DFT results

compound & symmetry & case & method & result & experiment \\
\hline
alpha-molybdenum digermanide & - & - & r2SCAN & mass density 8.50 g/cc; signed distance to the hull of all other phases (positive above) -75 meV per atom; E$_{coh}$ 4.61 eV atom⁻¹; density of states at the Fermi energy 0.10 per eV per atom & MoGe2 (β, MoSi2 type, I4/mmm): density 8.91 g/cm³ (X-ray) \\
Rb$_{2}$PdPt & P2$_{1}$/m, No. 11 & - & r2SCAN & volume 33.7 Å³/atom & - \\
SrMgSi2O6 & C2/c & - & r2SCAN & formation energy per atom -3.18 eV atom⁻¹ & - \\
CsYSc4Zr2N8 & R-3m & - & r2SCAN & formation energy per atom -1.84 eV atom⁻¹ & - \\
CsSc2ThAsTe3 & R3m & - & r2SCAN & mass density 6.12 g/cc; E$_{coh}$ 4.51 eV atom⁻¹; density of states at the Fermi energy 0.421 per eV per atom & - \\
monoclinic nickel iron thorium nitride NiFeTh3N5 & C2/m & (3 1 0) slab & r2SCAN+rVV10 & surface energy 1.94 J/m² & - \\
La$_{2}$AlMoO$_{6}$ & P2$_{1}$/c, No. 14 & - & r2SCAN+U & maximum on-site magnetic moment 1.68 Bohr magnetons; magnetic polarization J 0.00 T; lowest energy among non-FM spin configurations, referenced to FM -4 meV per magnetic atom & - \\
InTh5Te4 & P2/m & (115) surface & r2SCAN+rVV10 & surface energy 1.07 J/m² & - \\